Calculated properties

compound & symmetry & method & ΔE$_f$ [eV/atom] \\
\hline
orthorhombic Ga$_4$AlN$_2$As$_3$ & No. 44 & DFT-PBEsol & -0.28 \\